DFT-HSE06 run on Ba4O10Ti3 [#42] finished: calculated electronic band gap = 3.84 eV
rev-vdW-DF2 run on ice VIII (water) finished: stabilisation energy of the polar phase relative to the non-polar reference = 0.0 meV atom⁻¹, energy barrier for polarization reversal = 0.0 meV atom⁻¹
DFT-r2SCAN run on LiMg2Sn2 [R-3m] finished: magnetization M = 0.00 μB per atom
linear response in r2SCAN run on Ge3Pt4Zn5 [#215] finished: λ_e-ph = 0.90
DFT-HSE06 run on F4MoO2Rb2 [#40] finished: calculated minimum direct band gap = 5.16 eV
HSE06, on the structure from r2SCAN, of the electrons alone run on K2SiF6 [P-3m1] finished: n_HSE06 = 1.387, birefringence Δn calculated with HSE06 = 0.010; vs experiment: K2SiF6 (hieratite, cubic, Fm-3m): refractive index = 1.339 (at 589 nm)
linear response in r2SCAN run on BiCPbSc4 [#107] finished: electron-phonon coupling constant λ (r2SCAN) = 0.28
optB86b-vdW run on Cd5Se4I2 [P-3m1] finished: cell volume per atom = 31.6 Å³/atom
r2SCAN, for one domain at 0 K run on SrZnOS [P63mc] finished: unsigned longitudinal piezoelectric modulus d in the c direction = 8.2 pC/N
DFT-r2SCAN run on RuSbZr [#216] finished: electrical resistivity due to phonon scattering at 300 K in the direction of highest conductivity, calculated with r²SCAN = 62.81 micro-ohm cm, ratio of the largest to the smallest principal resistivity calculated with r2SCAN = 1, phonon-limited resistivity at 77 K from the Ziman formula (r2SCAN) = 10.64 micro-ohm cm, temperature coefficient of resistivity (TCR) due to electron-phonon scattering at 300 K, calculated with r2SCAN = 0.356 % per K, τ_Drude (300 K, r2SCAN) = 4.6 fs, intraband plasma energy at the r2SCAN level = 4.10 eV
r2SCAN+rVV10 run on ClHPbS [#12] finished: formation energy from the elements = -0.76 eV atom⁻¹
DFT-HSE06 run on I2InTl [#166] finished: calculated electronic band gap = 2.04 eV
DFT-HSE06 run on ZnInPS [Pmn21] finished: cell volume per atom = 23.0 Å³/atom
DFT-r2SCAN run on CdMg3Sr2 [#166] finished: bulk resistivity at room temperature = 21.3 micro-ohm cm
DFT-r2SCAN run on Hg4RbY [#191] finished: formation energy from the elements = -0.36 eV atom⁻¹
DFT-r2SCAN run on In2TaMoS4 [P-6m2] finished: smallest principal value of ħω_p = 0.41 eV, planar-surface α_s = 50 %, plasmonic FOM (−Re ε/Im ε) at 633 nm = 0.00, reflectivity at 633 nm = 24 %, luminous transmittance in daylight (10 nm film) = 50 %
DFT-PBEsol run on Li3Sc(BO3)2 [C2] finished: mass per unit volume = 2.69 g/cc
r2SCAN+rVV10 run on BaGe2S5 [#227] finished: mass per unit volume = 3.53 g/cc, energy above the lowest-energy combination of other phases = -9 meV atom⁻¹, cohesion energy = 4.22 eV atom⁻¹; vs experiment: density = 3.55 g/cm³ (cubic, calculated from X-ray cell)
DFT-PBEsol run on anti-CdI2-type dititanium oxide finished: electrical resistivity due to phonon scattering at 300 K along the least resistive direction = 14.02 micro-ohm cm, electrical resistivity anisotropy ratio (max/min) = 2.38, 300 K nanowire resistivity for a square cross section 8 nm on a side = 25.0 micro-ohm cm
DFT-PBEsol run on MoTi [#221] finished: logarithmic average phonon frequency ω_log = 11.6 meV, defect-free London length λ_L = 38 nm, clean-limit coherence length = 9 nm, superconducting gap variation over the Fermi surface = 19 %, product λ⟨ω²⟩ of EPC constant and mean square phonon frequency = 520 meV²
DFT-r2SCAN run on sodium tin trichloride [#161] finished: rigidity modulus = 4.1 GPa, Young's modulus = 10.6 GPa
DFT-r2SCAN run on Al9Ir3Y2 [#63] finished: formation energy from the elements = -0.95 eV atom⁻¹
DFT-r2SCAN run on YInO3 [P63cm] finished: rigidity modulus = 64 GPa, Young's modulus = 170 GPa
DFT-r2SCAN run on Al2Ba [#191] finished: cell volume per atom = 31.7 Å³/atom
r2SCAN+rVV10 run on orthorhombic calcium bromide finished: mass per unit volume = 3.45 g/cc, energy above the lowest-energy combination of other phases = 6 meV atom⁻¹, cohesion energy = 4.02 eV atom⁻¹; vs experiment: density = 3.353 g/cm³ (orthorhombic, 298 K), cohesive energy = 257.3 kcal/mol (experimental atomization energy per formula unit)
DFT-r2SCAN run on Ba3Nd2O9Y2 [#155] finished: formation energy from the elements = -3.38 eV atom⁻¹
r2SCAN+rVV10, from the Fermi surface run on HfPb5TaTe [#59] finished: mean plasma energy ħω_p = 4.75 eV
r2SCAN, from the optical spectrum run on BaCo2P2 [#139] finished: Drude plasma energy ħω_p = 4.28 eV
r2SCAN+rVV10 run on NaAg2BiCl6 [C2/m] finished: magnetization M = 0.00 μB per atom
DFT-r2SCAN run on TiH4As2O9 [I4] finished: mass per unit volume = 3.36 g/cc, energy above the lowest-energy combination of other phases = 43 meV atom⁻¹, cohesion energy = 4.38 eV atom⁻¹; vs experiment: TiH4As2O9 (α, P21/c): density = 3.34 g/cm³
DFT-r2SCAN run on FeLa2O6Pd [#12] finished: formation energy from the elements = -2.45 eV atom⁻¹
r2SCAN, from the optical spectrum run on SbSn2Te2 [#87] finished: Drude plasma energy ħω_p = 1.52 eV